Formula; System; Method; Remark; Kinetic energy of the departing fragment along the surface normal at t = 15.18 fs [eV]; Kinetic energy of the departing fragment along the surface normal at t = 31.57 fs [eV]; Kinetic energy of the departing fragment along the surface normal at t = 49.51 fs [eV]; Kinetic energy of the departing fragment along the surface normal at t = 69.26 fs [eV]; Kinetic energy of the departing fragment along the surface normal at t = 98.45 fs [eV]; Kinetic energy of the departing fragment along the surface normal at t = 137.65 fs [eV]
monoclinic HfO₂(001) after fluorination, with 7.6 bridging F per nm²; recoil ejection of HfF from the surface, single trajectory, E_recoil = 14.26 eV, HfF with its bridging ligands kicked collectively along the outward normal, 4 Hf–O + 1 Hf–F + 1 F–Hf bonds to the surface, Hf depth 1.13 Å below the top atom, cell area 1.06 nm², 0 K, leaving fragment = kicked atoms + ligands still attached − any lost; r2SCAN molecular dynamics; may be off, as the trajectory didn't conserve energy well; 11.84; 9.03; 6.86; 4.47; 1.97; 1.58